Computed values

InGaZnO4 (amorphous, quench rate = 3 K/ps), Ga atom (bonded to 4 O; 3.19 Å from the defect) at interstitial H (charge +1; as a hydroxyl; nearest metals Ga at 2.3 Å, Ga at 2.6 Å, In at 2.8 Å, In at 3.1 Å and In at 3.1 Å) by HSE06 on r²SCAN geometries (remark: such values missed their lab check; a learned potential made the glass) -> ⁷¹Ga C_Q -9.5 MHz
orthorhombic Pca2_1 ZrO2 with Al and Ga on 6.25% and 6.25% of the cation sites and compensating V_O on 3.12% of the O sites, stress-free, Zr28Al2Ga2O62 SQS supercell, one configuration by r²SCAN+rVV10 (remark: the polar phase is strongly distorted) -> effective coordination number of oxygen 3.1, mean bond distance of O to its bonded neighbours 2.096 angstrom
rhombohedral alumina (R-3c, no. 167), corundum lattice, loaded perpendicular to (11-20) at constant lateral cell dimensions by r2SCAN -> minimum phonon frequency over q-points commensurate with a small supercell at a tensile strain of 9% (excluding acoustic modes at Γ, imaginary given as negative) 5.25 THz, minimum phonon frequency over q-points commensurate with a small supercell at a tensile strain of 12% (excluding acoustic modes at Γ, imaginary given as negative) 2.84 THz
clean Mo(110), reaction Mo(NtBu)2(NMe2)2 → Mo(NtBu)(NMe2)2* + NtBu* (Mo(NtBu)2(NMe2)2 = bis(tert-butylimido)bis(dimethylamido)molybdenum) at a full inhibitor layer of ethanol (bound by EtOH → C2H5O* + ½ H2; 5.9 per nm²), supercell area 1.54 nm², p_gas = 10 Pa by transition-state theory on r²SCAN+rVV10 (remark: not checked against measurements; a structure isn't fully relaxed; from a constrained structure, not a true saddle; the final products' energy is unknown; the inhibitors move aside, over an unknown barrier; with estimated vibrations) -> log10 of net reaction events per site per second at 150 °C, disregarding competing reactions -53.9, log10 of net reaction events per site per second at 250 °C, disregarding competing reactions -44.8, log10 of net reaction events per site per second at 350 °C, disregarding competing reactions -38.6
SiO2 (amorphous, OH surface density 4.1/nm²), etch step (*O)Si(OH)3 + H2O(g) + H2O(g) → *OH + H2O(g) + Si(OH)4(g) (H2O breaking the last Si-O back bond, with a second H2O as the proton's relay; once the site has reacted with 2 H2O), at the Si atom initially coordinated to four O atoms at 1.61, 1.61, 1.63 and 1.65 Å, breaking the 1.63 Å bond, 1.45 nm² supercell by transition-state theory on HSE06-D3(BJ)//r²SCAN+rVV10 with a ωB97M-V cluster correction (remark: r2SCAN+rVV10 missed its lab check on barriers; a higher saddle may lie on the way; one patch of a glass that a learned potential made; one site of one small amorphous model; the products lie above the transition state; the surface is metastable, as it has a lower form) -> base-10 logarithm of the first-order rate constant in s⁻¹ for reaction of the adsorbed reactant at 25 °C -17.8, base-10 logarithm of the first-order rate constant in s⁻¹ for reaction of the adsorbed reactant at 250 °C -5.8, base-10 logarithm of the first-order rate constant in s⁻¹ for reaction of the adsorbed reactant at 600 °C 0.4
protonolysis reaction TiCl4 + HN(CH3)2 → Ti(N(CH3)2)Cl3 + HCl in the gas phase by ωB97X-D3(BJ) -> molar reaction entropy ΔrS at T = 298 K and p = 1 bar -3.0 J/(mol K), zero-point energy correction to the reaction enthalpy -13.3 kJ/mol
one substitutional copper atom on the molybdenum sublattice 1.2 Å below the hexagonal MoSi2(10-11) surface terminated by silicon by rev-vdW-DF2 -> Cu height above the topmost atoms of the clean surface -1.31 angstrom, off-site displacement of Cu 0.20 angstrom, shortest d(Cu–Si) 2.47 angstrom, Bader effective charge of Cu -0.10 e, maximum relaxation distance of any host atom 0.72 angstrom
electron-induced dipolar dissociation of gaseous ZrCl2Br2 into Br⁻ and ZrCl2Br⁺ by r²SCAN-D4//ωB97X-D3(BJ) (remark: not checked against measurements) -> thermochemical threshold Eth(0 K) 8.67 eV
Al(CH3)2/Ru(0001) by rev-vdW-DF2 (remark: this method missed its lab check; some starts fell apart, so it may be short-lived) -> E_f [reference phases: Al(s), CH4(g), H2(g)] -0.47 eV
hexagonal molybdenum monocarbide (P-6m2, no. 187), V_Mo migration, diffusion of a constituent element by optB86b-vdW on r²SCAN geometries (remark: not checked against measurements; activation energies built on it missed their lab check) -> migration energy for three-dimensional diffusion 3.16 eV
gas-phase reaction SiCl3(CH2CH2CH3) + cyclo[NHSiH2NHSiH2] → SiCl2(CH2CH2CH3)(cyclo[NSiH2NHSiH2]) + HCl, second reactant: a molecular model of a silazane ring of two Si; surface modeled: silicon nitride by ωB97M-V//ωB97X-D3(BJ) -> ratio of the Eckart tunneling-corrected to the uncorrected rate constant for the highest TS at 100 °C 1, ratio of the Eckart tunneling-corrected to the uncorrected rate constant for the highest TS at 200 °C 1, ratio of the Eckart tunneling-corrected to the uncorrected rate constant for the highest TS at 300 °C 1, ratio of the Eckart tunneling-corrected to the uncorrected rate constant for the highest TS at 400 °C 1
isolated neutral O–Na atom pair, lowest electronic state found, head-on collision, vs. center-of-mass energy by scalar-relativistic ωB97M-V (remark: not checked against measurements) -> apsis of the collision at 1 eV 1.418 angstrom, apsis of the collision at 3 eV 1.336 angstrom, apsis of the collision at 10 eV 1.169 angstrom, apsis of the collision at 30 eV 0.906 angstrom, apsis of the collision at 100 eV 0.648 angstrom, apsis of the collision at 300 eV 0.465 angstrom
H-terminated Si(110) (one H per top-layer Si atom), reaction Si-H* + BCl3 → Si-Cl* + BHCl2, supercell area of 1.25 nm² by r²SCAN+rVV10 -> dTS(Si–Cl) of the bond formed in the reaction 2.57 angstrom, dTS(B–H) of the bond formed in the reaction 1.27 angstrom, dTS(Si–H) of the bond cleaved in the reaction 1.98 angstrom, dTS(B–Cl) of the bond cleaved in the reaction 1.92 angstrom, lower bound for the imaginary normal-mode frequency of the first-order saddle point 187 cm-1, zero-point correction to the activation energy measured from the separated reactants 0.03 eV
amorphous gallium-zinc oxide (2:1 Ga:Zn), Zn atom (bonded to 4 O; 3.75 Å from the defect) at an O vacancy holding one H (charge +1; as H on metal; the missing O was bonded to 3 Ga; nearest metals Ga at 1.8 Å, Ga at 2.0 Å, Ga at 2.3 Å, Ga at 3.3 Å and Zn at 3.4 Å) by LAK on r²SCAN geometries (remark: such values missed their lab check; a learned potential made the glass) -> C_Q(⁶⁷Zn) -9.9 MHz
Si-O hydrolysis step in acidic wet etching of SiO2 (modeled by the Si(OH)3-OSiH3 cluster) with aqueous H3O⁺, explicit solvation by 2 further H2O, 1 mol dm⁻³ etchant, by an associative mechanism by DLPNO-CCSD(T)/CBS//B3LYP-D4 plus ωB97M-V/SMD solvation (remark: this method missed its lab check; the change with temperature is unreliable; probably too high, as the hydronium must stay beside the bond) -> log₁₀(k_TST/s⁻¹) per bond (80 °C, [etchant] = 1 M) -1.3, log₁₀(k_TST/s⁻¹) per bond (160 °C, [etchant] = 1 M) -0.3
the reaction N(CH3)2* + N2H4* → HN(CH3)2* + NH2NH* on Hf/N-terminated HfN(100) by r²SCAN+rVV10//rev-vdW-DF2 (remark: the same calculation in rev-vdW-DF2 missed its lab check; the program warned about an electronic state; a lower minimum lies just before the saddle; the top lies below the separated reactants or products) -> activation barrier from reactants adsorbed at infinite separation -0.31 eV
bixbyite indium oxide, zinc–hydrogen complex (Zn_In–H_i), charge 0, C1 symmetry, local vibrational mode: the highest of 3, mainly a stretch of O-H by PBEsol at r²SCAN's lattice (remark: rough, as the stretch pulls hard on its neighbours) -> harmonic wavenumber ν̃ 2542 cm-1
amorphous In-Ga-Zn oxide (In:Ga:Zn = 1:3:6), O atom (neighbours Ga at 1.86 Å (which has 3 O), Zn at 1.89 Å (4 O), In at 2.11 Å (5 O); 2.93 Å from the defect) at an O vacancy (charge +1; the missing O was bonded to 1 Ga and 3 Zn; nearest metals Ga at 1.7 Å, Zn at 2.1 Å, Zn at 2.4 Å, Zn at 2.7 Å and Zn at 3.3 Å) by HSE06 on r²SCAN geometries (remark: a learned potential made the glass; this form is never the stable one in HSE06) -> local s spin magnetization inside the PAW sphere 0.008 electrons, atomic p spin population (PAW sphere) 0.035 electrons
bare Cu(111), reaction HfCp2Cl2 → Hf(C5H5)Cl2* + C5H5* (HfCp2Cl2 = dichlorobis(cyclopentadienyl)hafnium), 0.88 nm² cell by RPBE//r²SCAN+rVV10 (remark: not checked against measurements) -> reaction energy before product desorption, relative to the separated reactants 1.82 eV
F⁻-mediated splitting of Si(OSiH3)(OH)2-OSiH3 (SiO2 model cluster) at its Si–O bond under aqueous conditions, explicit solvation by 3 further H2O, 1 mol dm⁻³ etchant, by an associative mechanism by PBE0-D3(BJ)/SMD//B3LYP-D4 (remark: this method missed its lab check; the change with temperature is unreliable) -> log₁₀(k_TST/s⁻¹) per bond (80 °C, [etchant] = 1 M) 1.1
gas-phase reaction IrF6 → IrF5 + F by CCSD(T)//PBE0-D3(BJ) (remark: not checked against measurements) -> bond dissociation enthalpy, ΔH_298 293.0 kJ/mol
hexagonal La-Cu compound LaCu2 (P6/mmm, no. 191), after r2SCAN structural relaxation by PBEsol + Boltzmann transport with a constant mean free path (remark: the same calculation in r2SCAN missed its lab check; the mean Hall coefficient's sign depends on the scattering that is assumed) -> low-field Hall coefficient R0 for H ∥ a at T = 295 K 0.365 ×10⁻¹⁰ m³/C, low-field ordinary Hall coeff. (295 K, B ∥ c, n-type negative) -0.044 ×10⁻¹⁰ m³/C, directional mean of the ordinary Hall coefficient for ωcτ ≪ 1 at 295 K (RH < 0 for electrons) 0.228 ×10⁻¹⁰ m³/C
SiHCH2CHCH2* → SiCH2CHCH2* + H* on the Si-terminated CoSi2(111) surface by optB88-vdW//rev-vdW-DF2 (remark: the same calculation in rev-vdW-DF2 missed its lab check) -> activation energy from the adsorbed reactant 0.92 eV
amorphous indium gallium zinc oxide with an atomic ratio of In:Ga:Zn = 1:2:1, O atom (bonded to 1 In and 2 Ga; 3.94 Å from the defect) at an O vacancy holding two H (charge +2; as one H on metal and a hydroxyl; the missing O was bonded to 1 Ga and 3 Zn; nearest metals Zn at 1.8 Å, Zn at 1.9 Å, Zn at 2.1 Å, Ga at 2.4 Å and In at 3.4 Å) by r2SCAN (remark: not checked against measurements; a learned potential made the glass; without the cell's charged background, about 0.2 eV higher per unit of positive charge; with the core hole its sign may differ) -> initial-state O 1s core-level binding energy shift relative to the O average in the defect-free film 0.15 eV, O 1s binding energy shift in the initial-state approximation, relative to the same atom without the defect 0.04 eV
thermal ALD of RuAl on Al-terminated RuAl(100) using Ru(acac)3 followed by Al(CH3)2Cl and then H2, doses: 10 Pa for 2 s then 100 Pa for 10 s then 100 Pa for 10 s, with 5 s purges, acac: acetylacetonate by a mean-field microkinetic model on optB88-vdW//rev-vdW-DF2 (worse than guessing on published processes) (remark: this model missed its lab check; the model has no sink for the precursor's carbon, so any that stays limits growth; saturation is unsure, as dense layers rebuild the surface; no growth of RuAl, with solid C favoured; that may be false, as this functional puts deposition too far uphill) -> net GPC (Al, 100 °C) 0.00 atoms/nm², net GPC (Ru, 100 °C) 0.00 atoms/nm²
cubic boron arsenide, substitutional phosphorus on the boron site (P_B), defect conc. 1E20/cm³, charge 0 by HSE06 (partly with r²SCAN force constants) + T-matrix and Boltzmann transport (remark: the same calculation in r2SCAN missed its lab check; rough, as its electronic state depends on the k-points; the force constants are rough) -> ⟨τph-def⁻¹⟩ at 1.5 THz (mass difference only) 0.016 ns⁻¹, ⟨τph-def⁻¹⟩ at 2 THz (mass difference only) 0.054 ns⁻¹, ⟨τph-def⁻¹⟩ at 3 THz (mass difference only) 0.35 ns⁻¹, ⟨τph-def⁻¹⟩ at 4 THz (mass difference only) 1.9 ns⁻¹, ⟨τph-def⁻¹⟩ at 6 THz (mass difference only) 4.4 ns⁻¹, ⟨τph-def⁻¹⟩ at 8 THz (mass difference only) 1.2 ns⁻¹
hexagonal cobalt (P6_3/mmc, no. 194), open ledge with line direction [1-100] on the (0001)-oriented surface, stepped (1 1 -2 10) face without reconstruction, monolayer steps, 6.1 Å terrace width, two alternating step edges averaged by PBEsol (remark: such dipoles came out smaller than the few measured ones) -> step-edge dipole p_step per unit cell along the step (positive if the work function drops) 0.385 D
CH3* + O* → CH2* + OH* step on the (211) surface of Rh by rev-vdW-DF2 (remark: not checked against measurements) -> reaction energy relative to isolated adsorbed species, without coadsorbate interactions -0.19 eV
amorphous indium gallium zinc oxide with an atomic ratio of In:Ga:Zn = 2:1:3, H atom (neighbours Zn at 1.69 Å (which has 4 O), Zn at 1.70 Å (3 O); nearest O at 2.51 and 2.64 Å) at interstitial H (charge 0; as H on metal; nearest metals Zn at 1.7 Å, Zn at 1.7 Å, Zn at 2.6 Å, Zn at 2.8 Å and Zn at 3.1 Å) by HSE06 on r²SCAN geometries (remark: a learned potential made the glass; this form is never the stable one in HSE06) -> ¹H isotropic hyperfine coupling constant 541 MHz, principal hyperfine parameter Aii of ¹H (smallest in magnitude) 540 MHz, ¹H hyperfine coupling tensor principal component (intermediate in magnitude) 541 MHz, principal ¹H hyperfine coupling constant of greatest magnitude 541 MHz
wurtzite-structure GaN with 8.33% of its cation sites occupied by Gd, film orientation (0001), biaxial strain 0%, one Ga44Gd4N48 SQS, switching path: uniform, via layered hexagonal by HSE06 on r²SCAN+rVV10 geometries (remark: not checked against measurements) -> polarization switching barrier 511.5 meV per formula unit
reaction Ru(Me-amd)2(CO)2(g) + 2 SiH3Cl(g) → RuSi(s) + 2 CH3NCCH2(g) + SiCl2(g) + 2 HCN(g) + 2 CO(g) + 6 H2(g), Me-amd: N,N'-dimethylacetamidinate by ωB97M(2) with measured sublimation enthalpies and rev-vdW-DF2's formation energy of the solid (remark: the same calculation in ωB97M-V missed its lab check) -> ΔH(298 K) of reaction 7.61 eV
wurtzite GaN (P63mc), interstitial H by DD-RSH-CAM -> H–N nearest-neighbour bond length for charge +1 1.00 angstrom, H–Ga nearest-neighbour bond length for charge -1 1.84 angstrom